## Co at the Σ5 (310)[001] symmetric tilt grain boundary in fcc Rh, one solute atom per 0.91 nm²
r²SCAN results
remark: not checked against measurements
surface segregation energy from a substitutional site in bulk Rh, solute at its most stable site on either fracture surface (negative if bound): -0.40 eV

## Cl at the coincidence interface of Rh(111) with β-Si3N4(0001), one solute atom per 1.56 nm², matched at 25:3 surface cells, rotated by 30°, Si3N4 strained by 2% and 2%
r²SCAN results
remark: not checked against measurements; an idealized interface, with no sites tried inside the Si3N4; the host has moments that may be an artifact; may not be fully relaxed; includes a transfer of charge that parted faces wouldn't have
E_seg^FS, solute from a bulk substitutional site in Rh to the Si3N4 fracture surface (negative = binding): -4.79 eV